## monoclinic CaOBr (space group C2/m)
DFT (LDA) results
harmonic average of the effective mass of holes over crystal directions: 0.967 m_0

## NaZn2AlTe4 (space group I-42m)
optPBE-vdW results
harmonic average of the effective mass of holes over crystal directions: 0.285 m_0
shear modulus (VRH average): 11.81 GPa
VRH-averaged elastic modulus E: 31.77 GPa
elastic stiffness constant C11: 46.97 GPa
elastic stiffness constant C12: 27.49 GPa

## PbB2O3F2 (space group P31m)
r2SCAN+rVV10 results
harmonic average of the effective mass of holes over crystal directions: 1.658 m_0

## tetragonal NaAlSiO4 (space group I-4)
SCAN+rVV10 results
remark: doubtful
harmonic average of the effective mass of holes over crystal directions: 5.426 m_0

## trigonal HgAlSI (space group P3m1)
DFT-r2SCAN results
harmonic average of the effective mass of holes over crystal directions: 0.592 m_0

## triclinic AuSeCl (space group P-1)
DFT (LDA) results
remark: doubtful
harmonic average of the effective mass of holes over crystal directions: 1.402 m_0

## Rb2TaNbS6 (space group Imm2)
TM results
harmonic average of the effective mass of holes over crystal directions: 0.927 m_0

## monoclinic BiSAt (space group P2_1/m)
DFT (LDA) results
harmonic average of the effective mass of holes over crystal directions: 0.800 m_0
shear modulus (VRH average): 7.54 GPa
VRH-averaged elastic modulus E: 19.98 GPa
Poisson's ratio (Hill): 0.325
longitudinal wave speed c_L in a polycrystal: 2.000 km s⁻¹